First-principles data

Calculations on a (010)-oriented surface of TiCo3Al2 (Cmmm) (d_slab = 12.2 Å) with BEEF-vdW yield a total magnetic moment per atom of 0.04 Bohr magnetons per atom.
With HSE03, we obtain for CrMn3Te8 (R-3m) a total magnetic moment per atom of 0.99 Bohr magnetons per atom.
Calculations on CrMnRu2 (C2/m) with BEEF-vdW yield a total magnetic moment per atom of 1.24 Bohr magnetons per atom.
Calculations on the (110) surface of MnAuAg (I4mm) (9.4 Å film) with HSEsol yield a total magnetic moment per atom of 1.55 Bohr magnetons per atom.
Calculations on ErSnGe (Cmcm) with HSE06 yield a total magnetic moment per atom of 1.01 Bohr magnetons per atom.
Calculations on a (110)-oriented surface of Mn3Fe3Ni4 (P4/mmm) (d_slab = 5.2 Å) with HSE06 yield a total magnetic moment per atom of 2.47 Bohr magnetons per atom.
With HSE06, we obtain for Rb2MgMnF6 (P4/mmm) (remark: not the ground state) a total magnetic moment per atom of 0.50 Bohr magnetons per atom.
Calculations on Hf2NiAg3 (P4mm) with r2SCAN (remark: doubtful: a missing or small moment may come from starting with too little spin, or none) yield a total magnetic moment per atom of 0.00 Bohr magnetons per atom.
Calculations on Co4FePtNi12 (P-1) with r2SCAN yield a total magnetic moment per atom of 1.08 Bohr magnetons per atom.
With optB88-vdW, we obtain for Cs2RuF2I2Br2 (Fmmm) a total magnetic moment per atom of 0.22 Bohr magnetons per atom.
With PBEsol, we obtain for Ti2CoAl (R3m) a total magnetic moment per atom of 0.02 Bohr magnetons per atom.
Calculations on a (10-10)-oriented surface of C14 Laves phase Mg2Eu (d_slab = 5.4 Å) with PBEsol yield a total magnetic moment per atom of 2.47 Bohr magnetons per atom.